Simulation summary

Ti4TeS3 [P-6m2], neutral V_S center (site 1 of 2), 32-site supercell, all Δμ = 0 relative to the elemental phases by PET-OMat-S (machine-learned potential) -> formation enthalpy 4.0 eV
PtNi7 [C2/m] by DFT (PBEsol) -> E_f 0.0 eV/atom
Sb2Se3 (antimony selenide) [Pnma] by HSE03 -> computed Eg (direct) 1.118 eV [experimental value: smallest direct gap 1.17 eV (orthorhombic, 298 K)]
Pd3PtTe4, (10-10)-cut slab, ~7 Å thick, outermost Te replaced by S by DFT (PBEsol) -> computed electronic band gap 0.0 eV
Ge7Si5 [P3m1] by DFT (PBEsol) -> B0 80 GPa
SnO2 (tin dioxide) [P6422] by DFT (PBE) (remark: doubtful) -> hole effective mass (harmonic mean over directions) 6.424 m_e
α-titanium [P63/mmc], Hf_Ti center, site fraction 1/36 by r2SCAN meta-GGA -> density of electronic states g(E) within roughly 0.4 eV on either side of the Fermi level 1.152 states/eV per atom
ZnCdMn4S8 [F-43m] by SevenNet-l3i5 (machine-learned potential) -> elastic Debye temperature θD 258.9 K
HfTiO4 (hafnium titanate) [Cm], Nb_Ti center (6-fold site), 16.7% Nb substitution by PBEsol+U -> total spin magnetic moment of the cell 1 μB, max. atomic spin moment ms 0.377 μB
WMoS3Se, sheet by HSE06 hybrid DFT (remark: doubtful) -> ionisation energy 6.3 eV
PdNiSi2 [P21/m], (001) surface, 5.9 Å thick by DFT (PBEsol) -> vacuum work function 4.5 eV
ZnSnBr6 [R3], two-dimensional (2D) nanosheet, number of layers: 1 by PBE+D3(BJ) -> electron affinity 5.1 eV